orthorhombic Al2InP2N in Imm2; DFT-PBEsol; longitudinal speed of sound in a polycrystal 6.659 km/s; transverse speed of sound in a polycrystal 3.625 km/s; elastic Debye temperature 457.8 K
Ca2SnPtO6 in C2/m; DFT-r2SCAN; longitudinal speed of sound in a polycrystal 6.208 km/s; transverse speed of sound in a polycrystal 3.393 km/s; elastic Debye temperature 493.4 K
ZnLaYAl in F-43m; PET-MAD-S 1.6 (machine-learned potential); longitudinal speed of sound in a polycrystal 4.221 km/s; transverse speed of sound in a polycrystal 2.362 km/s; elastic Debye temperature 266.6 K
Y2Co2SiGe in Imma; DFT-PBEsol; longitudinal speed of sound in a polycrystal 5.343 km/s; transverse speed of sound in a polycrystal 3.042 km/s; elastic Debye temperature 390.2 K
cubic Ni3W in Pm-3m; MACE-MPA-0 (machine-learned potential); longitudinal speed of sound in a polycrystal 4.884 km/s; transverse speed of sound in a polycrystal 2.258 km/s; elastic Debye temperature 330.8 K
monoclinic TiHfPb2O6 in Cm; PBEsol+U; longitudinal speed of sound in a polycrystal 4.498 km/s; transverse speed of sound in a polycrystal 2.270 km/s; elastic Debye temperature 313.7 K
Na2Al2SeS3 in P1; DFT-PBEsol; longitudinal speed of sound in a polycrystal 4.028 km/s; transverse speed of sound in a polycrystal 2.352 km/s; elastic Debye temperature 276.5 K
monoclinic AlGa3Sb3As in Pm; DFT-PBEsol; longitudinal speed of sound in a polycrystal 4.322 km/s; transverse speed of sound in a polycrystal 2.450 km/s; elastic Debye temperature 269.8 K
cubic TaZrK2O6 in Fm-3m; SevenNet-l3i5 (machine-learned potential); longitudinal speed of sound in a polycrystal 6.965 km/s; transverse speed of sound in a polycrystal 3.725 km/s; elastic Debye temperature 512.6 K
tetragonal Ga3In5Sb8 in I-4m2; DFT-PBEsol; longitudinal speed of sound in a polycrystal 3.636 km/s; transverse speed of sound in a polycrystal 1.977 km/s; elastic Debye temperature 206.1 K
NbMnPt2 in I4/mmm; DFT-PBEsol (remark: not the ground state); longitudinal speed of sound in a polycrystal 5.115 km/s; transverse speed of sound in a polycrystal 2.811 km/s; elastic Debye temperature 380.6 K
monoclinic AlGaIn3P5 in Cm; DFT-PBEsol; longitudinal speed of sound in a polycrystal 5.392 km/s; transverse speed of sound in a polycrystal 2.979 km/s; elastic Debye temperature 346.6 K